Simulation summary

We ran DFT-HSE06 on $\mathrm{Cl_{P}}$ in ordered Ga$_{0.25}$Al$_{0.75}$P (space group P$\bar{4}$3m, no. 215) (chemically ordered alloy) and found that its nearest-neighbor Cl-Al distance (charge state +2) is 2.55 Å, its Cl displacement from the ideal lattice site, charge state +2 is 0.15 Å, its nearest-neighbor Cl-Al distance (charge state +1) is 2.46 Å, its Cl displacement from the ideal lattice site, charge state +1 is 0.20 Å, its nearest-neighbor Cl-Al distance (charge state 0) is 2.31 Å and its Cl displacement from the ideal lattice site, charge state 0 is 0.95 Å.